DFT results

compound	space group	system	theory	remark	result
Ba2AuP	Fm-3m	-	SCAN	-	calculated direct band gap 1.135 eV
As2O2Te	#139	-	r2SCAN+D3(BJ)-ATM	-	heat of formation -0.3 eV per atom
TaNb3Ni2	Amm2	-0.8% biaxial strain in the (100) plane	DFT (r2SCAN)	-	longest Ni bond length in the first coordination shell 2.821 angstrom; perpendicular strain ε⊥ along the (100) normal 1.209 %
Cu2InGa	#123	with the lattice vectors of Ir2InGa	hybrid DFT (HSE06)	without LO-TO splitting	ω_max(Γ) 169 1/cm